DFT results

[CCSD(T)//ωB97M-V] gas-phase reaction SiH3(SiMe3) → SiH2 + SiHMe3 (remark: the same calculation in ωB97M-V missed its lab check; the saddle lies below the separated products): activation enthalpy at 298 K (one step) = 162.4 kJ/mol
[ωB97M-V//PBE0-D3(BJ)] gas-phase reaction Pt(MeCp)Me3 + NH3 → PtMe3(NH2) + MeCpH (remark: not checked against measurements; the saddle lies below the separated products; the barrier from the reactants' complex may be much higher): activation enthalpy at 298 K (one step, from separated reactants) = 121.7 kJ/mol, Gibbs energy of activation at 298 K and 1 bar (one step, from separated reactants) = 171 kJ/mol, Gibbs energy of activation at 500 K and 1 bar (one step, from separated reactants) = 204 kJ/mol, Gibbs energy of activation at 700 K and 1 bar (one step, from separated reactants) = 237 kJ/mol
[RPBE//PBE0-D3(BJ)] gas-phase reaction SiHF3 → SiF2 + HF (remark: the same calculation in ωB97M-V missed its lab check on main-group barriers): activation enthalpy at 298 K (one step) = 314.5 kJ/mol
[ωB97M-V//ωB97X-D3(BJ)] the gas-phase abstraction CuI + SiH3 → Cu + SiH3I (remark: this method missed its lab check on activation energies; the saddle lies below the separated products): activation enthalpy at 298 K (from separated reactants, doublet path) = -41.7 kJ/mol
[r2SCAN-D4//ωB97X-D3(BJ)] gas-phase reaction HfCl4 + Si(OCH3)(OSiH3)3 → Hf(OSi(OSiH3)3)Cl3 + CH3Cl, second reactant: a molecular model of a methoxy group; surface modeled: silica (remark: not checked against measurements; another of the model's groups binds in the highest saddle, which may lie too low): activation enthalpy at 298 K (from separated reactants, singlet path) = 128.7 kJ/mol
[PBE0-D3(BJ)] the gas-phase reaction SiPh(OMe)3 + H2O → SiPh(OH)(OMe)2 + MeOH (remark: not checked against measurements; the barrier from the reactants' complex may be much higher): activation enthalpy at 298 K (one step, from separated reactants) = 87.7 kJ/mol, activation entropy at 298 K and 1 bar (one step, from separated reactants) = -178 J/(mol K)
[CCSD(T)//PBE0-D3(BJ)] gas-phase reaction SiH3(OH) → SiH2 + H2O (remark: not checked against measurements): activation enthalpy at 298 K (one step) = 334.5 kJ/mol
[r2SCAN-D4//ωB97X-D3(BJ)] silylation channel of the gas-phase TaCl5 + SiHCl3 reaction leading to Ta(SiCl3)Cl4 + HCl (remark: not checked against measurements): activation enthalpy at 298 K (from separated reactants, singlet path) = 139.4 kJ/mol